hydroxylated monoclinic HfO2(-111) surface (terminal OH 2.3 nm⁻², bridging OH 2.3 nm⁻²) after OH-to-F substitution of 3.1 nm⁻², recoil ejection of HfF from the surface, Hf at z_top − 2.01 Å (z_top = highest atom), HfF kicked as one unit along the outward normal with its shared ligands, bonded to the surface via 6 Hf-O and 1 F-Hf, A = 1.31 nm², T = 0 K, 20.18 eV recoil, single trajectory, fragment = kicked atoms + ligands that went with them − any that came off
functional: r2SCAN molecular dynamics
remark: may be off, as the trajectory didn't conserve energy well
rise of the leaving fragment at t = 135.95 fs: 3.50 angstrom
rise of the leaving fragment at t = 177.26 fs: 4.01 angstrom
rise of the leaving fragment at t = 242.12 fs: 4.51 angstrom
rise of the leaving fragment at t = 305.22 fs: 5.00 angstrom
rise of the leaving fragment at t = 385.5 fs: 5.51 angstrom

ML MoS2:O (O in place of S, 2.9 per nm²), recoil ejection of MoO from the surface, collective outward surface-normal recoil of 19.29 eV on MoO with its co-shared ligands, 4 Mo-S, 1 Mo-O and 2 O-Mo substrate bonds, Mo 1.66 Å below the highest atom, 1.40 nm² cell, 0 K, one trajectory, ejecta = kicked atoms and ligands that came along, less those that separated
functional: r2SCAN molecular dynamics
rise of the leaving fragment at t = 95.3 fs: 3.54 angstrom
rise of the leaving fragment at t = 118.99 fs: 4.03 angstrom
rise of the leaving fragment at t = 144.76 fs: 4.50 angstrom
rise of the leaving fragment at t = 183.36 fs: 5.00 angstrom
rise of the leaving fragment at t = 220.67 fs: 5.51 angstrom